Calculated properties

r2SCAN predicts that a Zn atom (bonded to 4 O; 3.58 Å from the defect) at an O vacancy holding one H (charge +1; as H on metal; the missing O was bonded to 1 In, 1 Ga and 1 Zn; nearest metals Ga at 1.5 Å, Zn at 2.4 Å, In at 3.3 Å, Zn at 3.4 Å and Zn at 3.4 Å) in amorphous InGaZnO4 of low density (5.24 g/cm³) (remark: not checked against measurements; a learned potential made the glass; without the cell's charged background, about 0.2 eV higher per unit of positive charge; with the core hole its sign may differ) has a Zn 1s binding energy shift in the initial-state approximation, relative to the Zn mean in the pristine film of 0.14 eV and a defect-induced initial-state shift in the Zn 1s binding energy of the same atom of -0.10 eV.